DFT results

| Formula | System | Theory | Remark | Principal ²⁷Al hyperfine coupling of smallest magnitude [MHz] | Intermediate-magnitude principal component of A(²⁷Al) [MHz] | Largest-magnitude principal value of the ²⁷Al hyperfine tensor [MHz] |
|---|---|---|---|---|---|---|
| 2H-AlN | defect pair of a Hf substitutional on Al and an O substitutional on N, charge +1, spin 1/2, about C1 symmetry, nucleus: Al with 4 N at 1.88 to 1.90 Å, 5.28 Å from the atom with the most spin | HSE | the isotropic part lacks core polarization | 25.9 | 26.2 | 30.5 |
| alpha-Al2O3 | Co substitutional on Al, charge -1, spin 3/2, about C3 symmetry, nucleus: Al with 6 O at 1.86 to 1.98 Å, 3.44 Å from the atom with the most spin, mean of 3 alike | HSE | the isotropic part lacks core polarization | 0.16 | 0.31 | 1.80 |